| Formula | System | Method | Remark | Density of states within about 0.4 eV of the Fermi energy [states/eV per atom] |
|---|---|---|---|---|
| face-centered cubic Au | neutral Au vacancy, 27-atom cell | PBE | doubtful | 0.335 |